Calculated properties

r2SCAN+rVV10 predicts that the band of the Pt-C stretch of CH3 bonded to Pt (mixed with the Pt-C stretch of CH3 bonded to two Mo and Pt; one mode per cell) at the reacting site after the step Pt(MeCp)Me3 → Pt(MeCp)Me2* + Me* on bare (110)-oriented Mo (cell covering 1.1 square nanometres) (remark: other bonds also changed, which the equation doesn't show; the product may have lower forms) has an average length of the bonds undergoing the stretching vibration of 2.112 Å, a longitudinal interatomic force constant (Cartesian IFC) of the bond of 7.6 eV/Å² and a band composition (share of the assigned motion) of 65 %.

rev-vdW-DF2 gives the reaction SiI2N(C(CH3)(NCH3))(CH3)* → SiIN(C(CH3)(NCH3))(CH3)* + I* on Ni/Si-terminated NiSi(010) (axes b < a < c) (remark: this method missed its lab check) a forward activation barrier from the adsorbed reactant of 0.03 eV.

ωB97M-V/C-PCM//B3LYP-D4 with no outer waters and a literature proton hydration energy gives the aqueous protolysis reaction [Ce(C2H7O7P2)(H2O)7]³⁺ ⇄ [Ce(C2H6O7P2)(H2O)7]²⁺ + H⁺ (ligand, in any protonation state: 1-hydroxyethane-1,1-diphosphonate) (remark: the same calculation in ωB97M-V/SMD missed its lab check) a −log Ka at 25 °C of -12.4.

G0W0@ωB97X-D3(BJ)//ωB97X-D3(BJ) predicts that gaseous CoCl(tmeda) (name: chloro(tetramethylethylenediamine)cobalt) (remark: not checked against measurements) has an electron binding energy of occupied level 31, numbered downward from the highest with degenerate levels taken together of 21.7 eV, an electron binding energy of occupied level 32, numbered downward from the highest with degenerate levels taken together of 22.4 eV, an electron binding energy of occupied level 33, numbered downward from the highest with degenerate levels taken together of 23.3 eV, an electron binding energy of occupied level 34, numbered downward from the highest with degenerate levels taken together of 23.8 eV, an electron binding energy of occupied level 35, numbered downward from the highest with degenerate levels taken together of 24.9 eV and an electron binding energy of occupied level 36, numbered downward from the highest with degenerate levels taken together of 29.1 eV.

transition-state theory on RPBE//r2SCAN+rVV10 predicts that the reaction H(g) + NH2* → NH* + H2(g) (abstraction by a radical) at a surface C atom on diamond (111) (H-terminated apart from the reacting site) (C-H at a neighbouring site, 0.88 nm² periodic surface cell) (remark: r2SCAN+rVV10 missed its lab check on barriers) has a log10 of the rate in s⁻¹ per unoccupied site for gas-phase reactant at 1 Torr crossing the barrier at 700 °C of 4.0, a log10 of the rate in s⁻¹ per unoccupied site for gas-phase reactant at 1 Torr crossing the barrier at 900 °C of 4.2 and a log10 of the rate in s⁻¹ per unoccupied site for gas-phase reactant at 1 Torr crossing the barrier at 1100 °C of 4.4.

RPBE//rev-vdW-DF2 gives the splitting of surface-bound Si2H6 into adsorbed SiH3SiH2 and one hydrogen adatom on the silicon-terminated (112) face of tetragonal MoSi2 precovered with 5.6 iodine atoms per square nanometer (1.24 nm² of surface per periodic cell) (remark: the surface itself rearranges; the layer rearranges into a higher form than its reference, and a lower one may exist; the barrier may be far too high, as the path may not begin at the reactant's lowest pose; the search may have missed a lower arrangement of the layer) an Ea of the reverse step, with the products adsorbed apart as the reference of 0.91 eV.

rev-vdW-DF2//r2SCAN+rVV10 predicts that the reaction AsH3(g) → AsH2* + H* (dissociative adsorption; AsH2 goes to the Ge atom and H to the P atom) at the two atoms of one dimer (bare Ge and bare P) on clean (001) surface of germanium with 2×1 periodicity (cell cross-section 2.56 nm² parallel to the surface) (remark: r2SCAN+rVV10 missed its lab check on barriers) has a ΔE‡ measured from the infinitely separated reactants of 0.12 eV and a backward reaction barrier of 1.41 eV.

r2SCAN gives vacancy-mediated In diffusion in rhodium aluminide [No. 221] (on the Rh sublattice, in a pair with one Rh vacancy) (remark: not checked against measurements; an upper bound; activation energies built on it missed their lab check) a migration barrier in all three dimensions of 3.51 eV and a highest saddle-point energy for solute jumps, relative to the most stable solute–vacancy pair of 1.10 eV.

HSE06 on r2SCAN geometries gives BP (F-43m) with 3.12% of the P atoms replaced by Te (1.3×10²¹ cm⁻³) (neutral dopants on a regular lattice, r2SCAN cell of the dopant-free crystal, SOC off) (remark: not checked against measurements) a Fermi energy measured from the bottom of the conduction band in the dopant-free host with as many added electrons and a uniform neutralizing background of 0.312 eV.

r2SCAN ΔSCF predicts that the O atom (of those within 4 Å) whose 1s level changes most at an O vacancy holding one H (charge -1; with two electrons trapped on metals) in amorphous mixed oxide of indium, gallium and zinc in the atomic proportions 3:1:1 (remark: not checked against measurements; a learned potential made the glass; without the cell's charged background, about 0.2 eV higher per unit of positive charge; most sites may ionize in a larger cell; some sites aren't minima in HSE06; some sites include a lasting rearrangement of the glass; most sites are probably less stable than at charge +1) has an O 1s core-level binding energy shift relative to the O average in the defect-free film, averaged over the 3 sites bonded to 3 In and 1 Ga of 0.23 eV, an O 1s core-level binding energy shift relative to the O average in the defect-free film, averaged over the 5 sites bonded to 3 In and 1 Zn of -0.39 eV and an average O 1s binding energy shift of the 3 O atoms coordinated by 4 In, with respect to the O average in the defect-free film of -0.63 eV.

DD-r2SCAN predicts that the Sc_Ga-N_i complex in wurtzite gallium nitride [No. 186] (total magnetization (μB): 1 for q = 0, 0 for q = -1) has a ΔQ in the one-dimensional configuration coordinate diagram (0/-1) of 3.46 amu^½ Å and a largest atomic displacement between the 0 and -1 charge states of 0.55 Å.

ωB97M-V on a saddle from the learned potential OrbMol-v2 predicts that the gas-phase oxidative addition NbHCp2 + H2O → NbH2Cp2(OH) (remark: not checked against measurements; DFT didn't confirm this saddle) has a triplet transition-state electronic energy versus separated reactants of 247.5 kJ/mol.

r2SCAN gives an O atom (bonded to 3 In; 2.27 Å from the defect) at interstitial H (charge -1; as H on metal; nearest metals Zn at 1.7 Å, In at 1.9 Å, In at 2.7 Å, In at 3.3 Å and Ga at 3.3 Å) in amorphous In-Ga-Zn oxide (In:Ga:Zn = 5:1:3) (remark: such values missed their lab check; a learned potential made the glass; usually not the lowest form at this charge) an oxygen-17 quadrupolar coupling C_Q of 5.58 MHz and an EFG tensor asymmetry of 0.28.

r2SCAN predicts that an extra Ba atom in porous organosilicate glass (SiCOH) with two methyl groups to three Si (net charge +2, mean of the cells) (remark: the glass is a bond-switching model) has a QTAIM charge of Ba at the start of migration of 1.72 e, a total magnetic moment in the initial state of migration of 0.0 μ_B, a nearest-neighbor distance of Ba in the initial state of migration of 2.74 Å and an E_strain(IS) of the amorphous host, migration of 1.41 eV.

RPBE on rescaled r2SCAN geometries gives C trapped at a vacancy in Ta [P42/mnm] (the lowest of the inequivalent Ta sites, vacancies in equilibrium, under 1 bar each of CH4 and H2, if no compound forms) (remark: not checked against measurements) a log₁₀ solubility of C (C/host atomic ratio) at 100 °C of -34.8, a log₁₀ solubility of C (C/host atomic ratio) at 400 °C of -17.2 and a log₁₀ solubility of C (C/host atomic ratio) at 800 °C of -8.7.

ωB97M-V/SMD//B3LYP-D4 with 12 explicit outer waters predicts that aqueous-phase [Ti(C2H3O3)(OH)(H2O)4]2+ (octahedral, singlet, ligand bound by 1 alcohol O, protonated at carboxyl O; ligand, in any protonation state: glycolate) has a net IAO charge on the outer-sphere waters of 0.79 e.